DFT results

compound, symmetry, case, measured, method, remark, result
CdZn₃Se₄, "P4̄3m, cubic", -, -, PBE, -, formation enthalpy -0.7 eV/atom
anatase-type SnO₂, -, -, "SnO2 (P42/mnm): refractive index 2 (at 589 nm); SnO2 (rutile, P42/mnm): electronic permittivity 4", PBEsol, -, "mean clamped-ion dielectric constant 4.400; n_avg (long-wavelength limit, mean over directions) 2.098"
W₂IrCo₅, "Amm2, orthorhombic", -, -, PBEsol, -, formation enthalpy -0.2 eV/atom
MoZrTiN₃, "P3m1, trigonal", -, -, SevenNet-0 (machine-learned potential), -, bulk modulus B 245 GPa
α-BeCl₂, "Ibam, orthorhombic", "biaxially strained by +3.6% in the (001) plane, cell otherwise fixed", -, rVV10, -, hole effective mass (harmonic mean over directions) 3.165 m_0; strain-induced change in total energy 3.359 meV per atom; direction-averaged in-plane stress σip (positive for tension) 0.749 GPa
L12 Pt₃Ag, -, -, -, PBE+rVV10L, -, average vF 4.142 10⁵ m/s
CdCl2-type CdBr2, R-3m, -, "refractive index 1.866 (at 589 nm, least principal value)", LDA, -, "mean clamped-ion dielectric constant 4.354; n_avg (long-wavelength limit, mean over directions) 2.087; birefringence Δn (ne − no) -0.185"
simple cubic Sn, -, -, "Sn (I41/amd): Young's modulus 50 GPa (293 K, annealed), Poisson's ratio 0.34 (polycrystal, rolled); Sn (tetragonal, I41/amd): shear modulus 18.4 GPa", LDA, -, VRH shear modulus G 16.07 GPa; modulus of elasticity (Hill average) 44.05 GPa; elastic stiffness c11 130.6 GPa; elastic stiffness c12 19.72 GPa; elastic stiffness c44 4.58 GPa; Poisson's ratio (Hill) 0.370
hcp Al, "P6₃/mmc, hexagonal", +4.5% [11̄00]/[112̄0] shear strain, -, PET-OMAD-S (machine-learned potential), -, strain-induced change in total energy 2.914 meV per atom; shear stress component 1.326 GPa
HgIn, "R3̄m, rhombohedral", under biaxial strain of +2.4% in the (0001) plane, -, PBEsol, -, DOS within ~0.2 eV of EF 0.432 states/eV per atom; average vF 12.65 10⁵ m/s; direction-averaged in-plane stress σip (positive for tension) 1.003 GPa
Mo3WSe8, Pmm2, +1.5% biaxial strain in the (010) plane, -, PBE+D3(BJ), -, calculated min. direct gap 1.131 eV
MgPt₂, "Fd3̄m, cubic", -, -, r2SCAN, doubtful, DOS within ~0.2 eV of EF 0.597 states/eV per atom
Zn₂SSe, "Amm2, orthorhombic", using the Sn₂SSe cell parameters, -, LDA, doubtful, DOS within ~0.2 eV of EF 0.036 states/eV per atom
SnSi₅C₆, "P3m1, trigonal", pressurized to 6 GPa, -, PW91, -, CBM effective mass 0.42 m_0
GaAl₂As₃, "Imm2, orthorhombic", -, -, mBJ, doubtful, CBM effective mass 0.39 m_0
Pb₆SSe₃Te₂, "Pm, monoclinic", -3% uniaxial strain parallel to [001], -, PBEsol, -, cell length a 7.657 Å; cell parameter along the b axis 4.418 Å; unit-cell parameter c 10.39 Å; theoretical density 8.354 g/cc; avg. NN distance rNN 3.041 Å; minimum first-shell coordination distance d_min of Se 3.034 Å